First-principles data

PBEsol ΔSCF on r2SCAN geometries run on monoclinic HfO2(001) sandwiched between TaN(001) electrodes, Ta atom (bonded to 5 N at 2.08 to 2.75 Å and 1 Cl at 2.48 Å; bonded to the added Cl; in the electrode's outer plane) at Cl on O's site (2.2 Å into the monoclinic HfO2(001) from the electrode's outer plane) in a stack (remark: atoms' shifts narrowly missed their lab check; one small model of the interface; the stack has a lower, rebuilt form) finished: core-level Ta 4f binding-energy shift (relative to the same atom without the defect) = -0.12 eV, initial-state part of the Ta 4f shift (relative to the same atom without the defect) = -0.12 eV, final-state (screening) part of the Ta 4f shift (relative to the same atom without the defect) = 0.00 eV
HSE06 ΔSCF on r2SCAN geometries run on HfO4Zr in Pc, Ta-on-Hf substitution adjacent to a C-on-O substitution, polar orthorhombic phase, Hf and Zr in alternate (001) planes, charge +3, on the O site with 2 Hf at 2.04 to 2.13 Å and 1 Zr at 2.17 Å, atom: Ta with 6 O at 1.96 to 2.20 Å and 1 C at 2.04 Å, part of the defect (remark: such values missed their lab check, which had only other elements; the frozen core may make Ta's shifts 10 to 20% too large) finished: core-level Ta 4f binding-energy shift (relative to Ta on Hf's site at charge +1) = -0.74 eV
HSE06 ΔSCF on r2SCAN geometries run on baddeleyite-type HfO2, Y-on-Hf substitution adjacent to a Ta-on-Hf substitution, charge 0, atom: Ta with 7 O at 1.91 to 2.21 Å, part of the defect (remark: such values missed their lab check, which had only other elements; the frozen core may make Ta's shifts 10 to 20% too large) finished: core-level Ta 4f binding-energy shift (relative to Ta on Hf's site at charge +1) = -0.31 eV
PBEsol ΔSCF on r2SCAN geometries run on baddeleyite (O2Zr), Ta-on-Zr substitution adjacent to a Ge-on-Zr substitution, charge -1, atom: Ta with 7 O at 1.96 to 2.27 Å, part of the defect (remark: such values missed their lab check, which had only other elements; the frozen core may make Ta's shifts 10 to 20% too large) finished: core-level Ta 4f binding-energy shift (relative to Ta on Zr's site at charge +1) = -0.68 eV
r2SCAN ΔSCF run on amorphous SiO2 between TaN(001) electrodes with 4.0 more O per nm², Ta atom (bonded to 6 N at 1.78 to 2.54 Å; bonded to the added N; in the electrode's outer plane) at interstitial N (2.0 Å into the amorphous SiO2 from the electrode's outer plane) in a stack (remark: atoms' shifts narrowly missed their lab check; one small model of the interface; atoms move off their sites) finished: core-level Ta 4f binding-energy shift (relative to the same atom without the defect) = 0.38 eV